DFT results

Task: estimate the revTPSS result for Rb4BeP2 (space group R-3m) (remark: doubtful: it includes the strain energy of another functional's geometry).
Answer: energy of formation -0.4 eV/atom

Task: estimate the r²SCAN+SOC result for intermetallic NbRh2Hg (space group I4/mmm, #139) (biaxial ε∥ = +2%, (001) plane).
Answer: density of states within about 0.2 eV of the Fermi level 0.405 states/eV per atom, mean Fermi velocity 5.302 10⁵ m/s, energy relative to the unstrained cell 8.136 meV/atom and mean in-plane stress, positive in tension 3.893 GPa

Q: What does vdW-DF3-opt1 give for Be2Zn4S2TeSe3 (space group C2, #5)?
A: The mean electron mass is 0.16 m_e.

Q: What does r²SCAN+D3(BJ) give for MgSnF6 (magnesium hexafluorostannate) (space group R-3, #148)?
A: The lowest optical phonon at the zone centre (negative if imaginary) is 126.5 cm⁻¹, the mean electronic relative permittivity is 2.057, the long-wavelength refractive index (mean over directions) is 1.434 and the birefringence (extraordinary less ordinary index) is 0.004.

Task: estimate the revPBE0 result for Ga3B2As5 (space group Imm2, #44).
Answer: calculated band gap 2.0 eV

Q: What does DFT-PBEsol give for intermetallic ZrAl7 (space group Fm-3m, #225)?
A: The volume is 17 Å³/atom.

Task: estimate the vdW-DF-cx result for CaH4O2Br2 (space group C2/m, #12).
Answer: energy of formation -1.5 eV/atom

Task: estimate the HSEsol result for K2TlPO4 (space group I-42m, #121) (remark: without LO-TO splitting).
Answer: top optical phonon 1008 cm-1

Task: estimate the MACE-MPA-0 (machine-learned potential) result for Si3GeC6 (space group Cm) (remark: doubtful: it relaxed to a cell whose proportions differ from the given one's by over 8%).
Answer: shear modulus (Hill average) 72.13 GPa, Young's modulus (Hill average) 190.0 GPa, highest zone-centre vibration of the computed cell 761.1 cm⁻¹, Poisson's ratio (Hill average) 0.317, Vickers hardness (empirical estimate) 10.89 GPa and longitudinal speed of sound in a polycrystal 8.407 km/s

Task: estimate the DFT-HSE06 result for AlGa3N2P2 (space group P3m1, #156) (remark: doubtful: differences from other cells or methods may come from unequal k-meshes, smearings or other settings; without LO-TO splitting).
Answer: top optical phonon 667 cm-1

Q: What does DFT-HSE06 give for WTaGe2Si2 (space group Cm, #8)?
A: The calculated band gap is 0.0 eV.

Q: What does MS-PBEl give for C40 tantalum disilicide?
A: The density of states within about 0.2 eV of the Fermi level is 0.354 states/eV per atom.

Q: What does DFT-PBEsol give for WO3 (space group Pm-3m) (+4.5% shear strain between [001] and [110])?
A: The energy relative to the unstrained cell is 5.986 meV/atom and the shear stress is 3.102 GPa.

Task: estimate the BEEF-vdW result for P2S (space group P21/m).
Answer: energy of formation -0.1 eV/atom
In experiments on P4S2 (phase not stated), the formation enthalpy is -104 kJ/mol (298 K).

Task: estimate the DFT-PBEsol result for intermetallic BaRh2Zn (space group R-3m, #166).
Answer: lowest optical phonon at the zone centre (negative if imaginary) 42.99 cm⁻¹

Q: What does DFT-PBEsol give for stannite-type Ag2ZnGeS4?
A: The energy of formation is -0.4 eV/atom.
Experiment gives Ag2ZnGeS4 (phase not stated) a formation enthalpy of -448.9 kJ/mol (298.15 K, from equilibrium with GeS, Ge and ZnS, extrapolated from about 500 K, EMF of galvanic cells).

Q: What does HSE06+D3(BJ) give for Hf3Se2 (space group I4/mmm) (+1.5% uniaxial strain along [110], other dimensions held)?
A: The calculated band gap is 0.0 eV.

Q: What does DFT-r2SCAN give for α-GeTe (space group R3m) (-1.6% biaxial strain in the (10-10) plane)?
A: The lowest optical phonon at the zone centre (negative if imaginary) is 86.84 cm⁻¹, the mean lattice thermal conductivity at 300 K is 3.603 W/(m K), the lattice thermal conductivity across the c axis at 300 K is 4.203 W/(m K), the lattice thermal conductivity along the c axis at 300 K is 2.402 W/(m K) and the mean lattice thermal conductivity at 300 K with a single isotope of each element is 3.702 W/(m K).
Experiment gives GeTe (rhombohedral, R3m) a thermal conductivity of 8 W/(m K) (300 K, total, p-type with high carrier concentration). Experiment gives unstrained GeTe (R3m) a thermal conductivity of 2.04 W/(m K) (lattice part) and a thermal conductivity of 3 W/(m K) (300 K, lattice part).

Q: What does vdW-DF-cx give for intermetallic Mg2LaPt2 (space group I4/mmm, #139) (remark: doubtful: it includes the strain energy of another functional's geometry)?
A: The energy of formation is -0.8 eV/atom.

Q: What does PBEsol+D3(BJ) give for Mg2STe (space group P3m1, #156)?
A: The volume is 27 Å³/atom.

Q: What does GFN1-xTB (tight binding) give for 1T-NbSe2 (space group P-3m1) (at 2 GPa)?
A: The density of states within about 0.2 eV of the Fermi level is 1.168 states/eV per atom and the mean Fermi velocity is 2.202 10⁵ m/s.

Q: What does DFT-r2SCAN give for intermetallic TiPt5 (space group Cmmm, #65)?
A: The density of states within about 0.2 eV of the Fermi level is 0.781 states/eV per atom.

Q: What does DFT-PBEsol give for the potassium magnesium copper selenide KMgCuSe2 (space group P2/c, #13) (under an applied pressure of 2 GPa)?
A: The static permittivity is 11.

Q: What does DFT-r2SCAN give for Lu2NBi (space group P4/nmm)?
A: The lowest optical phonon at the zone centre (negative if imaginary) is 48.08 cm⁻¹.